{"formula": "HfVTi2O8", "sg": "Cmm2", "case": "-1% biaxial strain in the (100) plane", "xc": "PBEsol", "remark": "doubtful: the average over energy may be far from the value at the Fermi level itself, and can even change the other way", "density of states within about 0.4 eV of the Fermi level [states/eV per atom]": 0.283}